optB88-vdW//rev-vdW-DF2 gives the reaction of adsorbed EtCp with adsorbed O to form cyclo[C(CH2CH3)CCHCHCH]* and OH* on the Ru(10-15) surface (remark: not checked against measurements) a reaction energy with each species adsorbed separately of 0.27 eV.

optB88-vdW//r2SCAN+rVV10 gives the reaction HfCl4 → HfCl3* + Cl* at a full inhibitor layer of trimethoxy(propyl)silane (bound by Si(nPr)(OMe)3 + H* → SiC5H13O2* + CH4O; 2.5 per nm²), less one molecule per cell, on OH-terminated amorphous HfO2 (6.7 OH nm⁻²) (1.19 nm² periodic slab model) (remark: not checked against measurements; one patch of a glass that a learned potential made) a ΔE_rxn (separated reactants → adsorbed products) of -1.37 eV.